DFT-PBEsol predicts that the (100) surface of ZrTa2 in I4/mmm (5.0 Å film) has a surface energy of 2.17 J/m2.

Experiment gives Ti (P63/mmc) a mean surface energy of 1.7 J/m². DFT-PBEsol predicts that an ω-titanium(11$\bar{2}$0) slab (t$_{film}$ = 6.8 Å) has a surface energy of 2.31 J/m2.

DFT-PBE predicts that an ordered NiGe$_{0.5}$Si$_{0.5}$(010) slab in No. 31 (t$_{film}$ = 5.3 Å) has a surface energy of 1.59 J/m2.

PET-OMat-S (machine-learned potential) predicts that the (001) surface of Ru2Al3 in I4/mmm (7.1 Å film) has a surface energy of 1.21 J/m2.

PET-MAD-S 1.6 (machine-learned potential) predicts that a L11 CuPt(11$\bar{2}$0) slab (t$_{film}$ = 9.6 Å) has a surface energy of 2.18 J/m2.

SevenNet-l3i5 (machine-learned potential) gives a Ga$_{2}$CO(11$\bar{2}$0) slab in No. 156 (t$_{film}$ = 8.3 Å) a surface energy of 1.03 J/m2.

optB86b-vdW predicts that a dibarium nitride(11$\bar{2}$0) slab in No. 166 (t$_{film}$ = 9.8 Å) (remark: doubtful: it includes the strain energy of another functional's geometry) has a surface energy of 0.41 J/m2.

In the lab, CdO (Fm-3m) shows a mean surface energy of 0.5 J/m² (rough surface enthalpy from heat of dissolution of powder, heat of solution calorimetry). PBE+D3 gives a cadmium(II) oxide(110) slab in No. 216 (t$_{film}$ = 10.9 Å) (remark: doubtful: it includes the strain energy of another functional's geometry) a surface energy of 0.95 J/m2.